DFT results

CaSeF6 (C2/m, #12)
functional: HSE06+BSE
Eb (lowest direct exciton): 1.968 eV
lowest bright exciton energy: 4.038 eV
energy at which optical absorption first reaches 10 per micrometre: 3.905 eV
reflectance (589 nm): 6.304 %
real refractive index (589 nm): 1.671

CdPb4S2Se3 (R-3m, #166), with the lattice vectors of Pb4MgS2Se3
functional: HSE
bulk modulus B0: 61 GPa

zirconium lead carbide (Zr3PbC) (Cmcm, #63), biaxially strained by +1.6% in the (010) plane
functional: PET-OMat-S (machine-learned potential)
E(ε) − E(0): 4.971 meV atom⁻¹
average in-plane normal stress (+ tensile, − compressive): 2.545 GPa

Cd2Zn5Te7 (R3m)
functional: PET-OMAD-S (machine-learned potential)
bulk modulus B0: 46 GPa